Calculated properties

MACE-MPA-0 (machine-learned potential) predicts that HfVO₄ (space group P4̄m2, no. 115) has a softest optical mode frequency at q = 0 (negative if unstable) of -170.9 1/cm.

PBEsol predicts that LaSc (space group P4/mmm) (-2% biaxial strain in the (001) plane) has a softest optical mode frequency at q = 0 (negative if unstable) of 154.0 1/cm.

PET-MAD-S 1.6 (machine-learned potential) gives Ru2B3 (space group P63/mmc) (-0.5% biaxial strain in the (0001) plane) a softest optical mode frequency at q = 0 (negative if unstable) of 107.0 1/cm.

PET-OMAD-S (machine-learned potential) gives Na2Mg2CSe (space group Pmm2) a softest optical mode frequency at q = 0 (negative if unstable) of -84.21 1/cm.